Pt₂Ti, (010)-oriented film, around 8 angstroms thick, outermost platinum swapped out for palladium
functional: r²SCAN
work function: 4.3 eV